triclinic C10H8CuN2O6PV (P-1)
functional: r2SCAN+rVV10
elastic constant C45: 1.5 GPa
elastic constant C46: 0.7 GPa
elastic constant C56: -1.4 GPa